hybrid DFT (HSE06) gives Cu3Mn2Hf in P4/mmm, no. 123 a mean density of states in a window of roughly ±0.4 eV centred on E_F of 0.463 states/eV per atom, a spin polarization near E_F of 7.85 % and a largest single-site spin moment (m_max) of 4.504 Bohr magnetons.